DFT results

formula  symmetry  system  method  remark  result
orthorhombic Ge3 Mo1 Pd2  Pmc2$_{1}$  (010) slab, thickness t = 9.3 Å  HSE12s  -  computed band gap 0.00 eV
Ca2AgIn8  P4/mmm  Zn substituting for In (site 2 of 3), 1 in 32  DFT-LDA  -  density of states within about 0.4 eV of the Fermi level 0.443 states/eV per atom
tetragonal Ga2 S1 Se2  I4$_{1}$md  neutral point defect $\mathrm{V_{S}}$, 30-atom supercell, referenced to the pure elements  r²SCAN  -  formation energy 2.66 eV
monoclinic Co5 Ta5 Ti1 W1  Cm  -  EAM (force field)  not the ground state  bulk modulus 155 GPa